Calculated properties

crystal, space group, case, functional, volume [Å³ per atom]
V3Zn6Al2Ga, C2/m, pressurized to 2 GPa, r2SCAN, 13.5